Simulation summary

[RPBE] RhInSb (F-43m), (1 1 1) surface: adsorption energy of H by RPBE = -0.12 eV, adsorption energy of OH by RPBE = 0.28 eV, adsorption energy of H less that of OH by RPBE = -0.40 eV